DFT results

formula  system  theory  remark  EB(Mg 2p3/2) (adsorbate-free surface E_vac = 0, calibrated to one experimental line) [eV]
bare MgO(100)  surface Mg atom (bonded to 5 O; 2.2 Å below the adsorbate-free surface's top heavy atom) beside intact adsorbed SiCl4, coverage 0.71 per nm²  PBEsol ΔSCF on r2SCAN+rVV10 geometries  its lab check passed, but had no case like this; its calibration, in a metal, may not carry over; a bond of the surface opens  53.48